Simulation summary

Q: What does r2SCAN+rVV10 give for the band of the rock of CH3 bonded to Hf (the higher in wavenumber of 2 such; one mode per cell) at the reacting site after the step O-H* + Hf(MeCp)2Me(OMe) → O-Hf(MeCp)2Me* + MeOH on α-cristobalite SiO2(101) with 4.9 single silanols per nm² (1.6 nm² cell) (remark: not checked against measurements; the product may have lower forms)?
A: The infrared intensity per cell for polarization perpendicular to the surface is 0.5 km/mol.